{"formula": "a free-standing (011) film of 4 cation layers cut from monoclinic (P21/c) HfO2", "case": "bare", "xc": "r2SCAN+rVV10", "remark": "not checked against measurements", "spacing between cation layers 1 and 2 (counted from the surface, mean of both faces) [Å]": 1.191, "spacing between cation layers 2 and 3 (counted from the surface, mean of both faces) [Å]": 2.410}
{"formula": "hydroxylated m-ZrO2(-111) with 4.5 bridging OH/nm²", "case": "reaction O-H* + Mo(NMe2)4 → O-Mo(NMe2)3* + HNMe2 (Mo(NMe2)4 = tetrakis(dimethylamido)molybdenum), lateral cell area: 1.33 nm²", "xc": "ωB97M-V//r2SCAN+rVV10", "remark": "not checked against measurements", "reaction energy (from the separated reactants to the separated products) [eV]": -1.36, "reaction energy (from the separated reactants to the separated products, with the surface annealed) [eV]": -1.58}
{"formula": "La2Ni5B4", "sg": "C2/m, no. 12", "case": "r2SCAN-relaxed structure, b < c < a", "xc": "DFT-r2SCAN", "product ρλ of resistivity and mean free path (constant mean free path, from the conductivity's mean over directions) [×10⁻¹⁶ Ω m²]": 20.4}
{"formula": "reaction RuO(dmbd)* → RuO* + dmbd* on Ru(0001)", "case": "dmbd: 2,3-dimethylbutadiene", "xc": "rev-vdW-DF2", "remark": "the barrier may be too low, as DFT didn't follow the whole path; DFT didn't follow the whole path; an earlier saddle may be higher", "Ru-C distance in the transition state (breaking bond) [Å]": 2.82, "magnitude of the transition state's imaginary frequency (rigid slab) [cm-1]": 119, "net Bader charge on the adsorbate in the transition state [e]": -0.98, "zero-point correction to the forward barrier [eV]": -0.13}
{"formula": "non-crystalline Si3N4 with 4.3 surface NH2 and 4.3 surface NH per square nanometer", "case": "bis(ethylcyclopentadienyl)ruthenium adsorbed on a full inhibitor layer of methanesulfonic acid (bound by MeSO3H + NH2* → CH3SO3* + NH3; 3.4 per nm²), lateral cell area: 1.16 nm²", "xc": "r2SCAN+rVV10", "remark": "not checked against measurements; one patch of a glass that a learned potential made; the slab has a lower form", "molecular adsorption energy (negative if bound) [eV]": -0.78}
{"formula": "Si0.5Ge0.5(100)-(2×1), with one Cl on each dimer atom", "case": "etch step (*Ge)(*Si)SiCl2 + Cl(g) → (*Si)SiCl3 + *Ge• (Cl• breaking the Si-Ge back bond, from the Si side; once the site has reacted with 1 Cl2), 1.22 nm² cell", "xc": "rev-vdW-DF2//r2SCAN+rVV10", "remark": "not checked against measurements; includes the strain of a crowded layer; its electronic state is in doubt; one random arrangement of the alloy; without the halogen atom's spin-orbit coupling", "reaction energy (from the separated reactants to the product) [eV]": -2.27}
{"formula": "3rd TS of Ge-O scission in GeO2 wet etching (etchant HCl, water solvent, cluster model GeCl3-OGeH3)", "case": "3 further explicit waters, etchant at 1 mol/L, its parts already together, associative path; at this point: Ge-O breaks", "xc": "B3LYP-D4/C-PCM", "Ge-O distance (bond to the leaving group) [Å]": 2.805, "magnitude of the imaginary frequency [cm-1]": 32}
{"formula": "the gas-phase dissociative ionization e⁻ + InMe2(AsH3) → InMe2 + AsH3⁺ + 2 e⁻", "xc": "PBE0-D3(BJ)//ωB97X-D3(BJ)", "remark": "not checked against measurements", "thermochemical threshold energy at 0 K [eV]": 9.91}
{"formula": "amorphous HfO2 capacitor with TiN(001) electrodes and 5.2 excess O atoms per nm²", "case": "added Al atom (bonded to 5 O at 1.76 to 1.92 Å; 3.1 Å into the amorphous HfO2 from the electrode's outer plane) at Al on Hf's site (3.1 Å into the amorphous HfO2 from the electrode's outer plane) in a stack", "xc": "LAK ΔSCF on r2SCAN geometries", "remark": "atoms' shifts narrowly missed their lab check; one small model of the interface; the stack has a lower, rebuilt form; includes a wider rearrangement of the stack; the oxide's binding energies are probably too high", "core-level Al 2p binding energy (from the Fermi level, calibrated to one measured line) [eV]": 73.98}
{"formula": "the gas-phase dissociative ionization e⁻ + SiHFBrI → SiHFI + Br⁺ + 2 e⁻", "xc": "B2GP-PLYP-D3(BJ)//ωB97X-D3(BJ)", "remark": "not checked against measurements", "thermochemical threshold energy at 0 K [eV]": 15.61}
{"formula": "gas-phase reaction TaF5(PH3) → TaF5 + PH3", "xc": "a collision-limit estimate on PBE0-D3(BJ)", "remark": "not checked against measurements", "log10 of an upper bound on the high-pressure rate constant in s⁻¹ (200 °C)": 10.1, "log10 of an upper bound on the high-pressure rate constant in s⁻¹ (300 °C)": 11.1, "log10 of an upper bound on the high-pressure rate constant in s⁻¹ (400 °C)": 11.8}
{"formula": "zinc-blende AlAs", "sg": "F-43m", "case": "Cu on Al's site", "xc": "r2SCAN with HSE06 band edges + a polaron self-interaction correction", "remark": "such peaks were too low in GaN; this method missed its lab check on levels", "emission peak if radiative (electron capture at charge -1) [eV]": 0.49}
{"formula": "InGaZnO4 (amorphous, quench rate = 270 K/ps)", "case": "96 O atoms, sample 8, generated by quenching, no defect introduced", "xc": "DFT-r2SCAN", "remark": "such values missed their lab check; a learned potential made the glass", "mean size of the quadrupole coupling C_Q of ¹⁷O (over all) [MHz]": 3.78, "mean size of the quadrupole coupling C_Q of ¹⁷O (over the 53 bonded to 3 metals) [MHz]": 4.61, "mean size of the quadrupole coupling C_Q of ¹⁷O (over the 42 bonded to 4 metals) [MHz]": 2.73}
{"formula": "Si", "case": "substitutional Sc atom (Sc_Si), most stable geometry for each charge state", "xc": "DFT-HSE06", "transition level above valence band (0/-1) [eV]": 0.36, "pressure coefficient of the transition level's height above the valence band (0/-1) [meV/GPa]": 16, "pressure coefficient of the transition level's depth below the conduction band (0/-1) [meV/GPa]": -34}
{"formula": "cubic In2O3", "case": "vacancy-H pair (V_O–H_i), M_tot = 1 μ_B at q = +2, M_tot = 0 μ_B at q = +1, metastable state at q = +1", "xc": "DFT-r2SCAN", "remark": "one charge is never the lowest (negative U); the pair isn't bound at some charges; the host also self-traps holes; such values missed their lab check", "emission width at 0 K (hole capture at charge +1) [eV]": 0.34}
{"formula": "the aqueous cleavage of the Zr-O bond of Zr(OH)3-OZr(OH)3 (a cluster model of ZrO2) by H2O2 (keeping its O-O bond)", "case": "3 further explicit waters, etchant at 1 mol/L, a path on which the metal first binds the new group", "xc": "B3LYP-D4/C-PCM", "remark": "this method missed its lab check; the metal has fewer neighbors than in many solids, so may react far more easily than its film; the metal may hold too few waters; ωB97M-V's barriers on metals are below measured ones; forms with a further bridge, which can be much lower, were left out", "Gibbs energy rise at 25 °C (between the two points that set ωB97M-V's barrier) [kJ/mol]": 66.0}